First-principles data

When F adsorbed on clean Ag(111), coverage 1.2 nm⁻² (surface unit cell of 0.86 nm²) is calculated with rev-vdW-DF2//r2SCAN+rVV10 (remark: r2SCAN+rVV10 missed its lab check on level shifts), the work function is 5.08 eV and the modification-induced work function change, ΔΦ is 0.34 eV.
When F adsorbed on clean Rh(100), coverage 27.9 nm⁻² (surface unit cell of 1.15 nm²) is calculated with r2SCAN+rVV10 (remark: a rebuilt layer, which a real surface needn't reach; its electronic state is in doubt; r2SCAN+rVV10's magnetism here may be an artefact; this method missed its lab check on level shifts), the work function is 6.69 eV and the modification-induced work function change, ΔΦ is 1.49 eV.